{"formula": "La3InGe", "sg": "#69", "xc": "DFT-HSE06", "theoretical electronic band gap [eV]": 0.0}
{"formula": "In3AlSb3As", "sg": "#6", "xc": "DFT-PBEsol", "atomic volume [Å³/atom]": 32}
{"formula": "diarsenic triselenide", "sg": "#12", "case": "As-site Co (CoAs) (3-fold site), 1 in every 12 substituted", "experiment": "undoped As2Se3 (amorphous): optical gap 1.76 eV (300 K, liquid quenched)", "xc": "DFT-r2SCAN", "theoretical width of the largest electronic gap close to E_F [eV]": 0.475, "theoretical ε(lowest unoccupied) − ε(highest occupied) [eV]": 0.475}
{"formula": "CaRu2Ga5", "sg": "C2/m", "xc": "DFT-r2SCAN", "atomic volume [Å³/atom]": 17}
{"formula": "Ti3Ag", "sg": "#129", "xc": "OFR2", "density of electronic states g(E) within roughly 0.4 eV on either side of the Fermi level [states/eV per atom]": 1.158}
{"formula": "Ta2PdNiSi4", "sg": "#6", "xc": "DFT-PBEsol", "atomic volume [Å³/atom]": 14}
{"formula": "Zr5Pb3Sb", "sg": "#193", "case": "neutral Pb-on-Zr antisite defect (PbZr) (8-fold site), 36-atom supercell, referenced to the pure elements", "xc": "rev-vdW-DF2", "remark": "doubtful: it includes the strain energy of another functional's geometry", "formation energy E_f [eV]": 2.4}
{"formula": "MgZnSe2", "sg": "#122", "case": "Mg-site In (InMg), 1 in every 8 substituted", "xc": "DFT (LDA)", "remark": "doubtful: it includes the strain energy of another functional's geometry", "ΔE_sub [eV]": 2.4}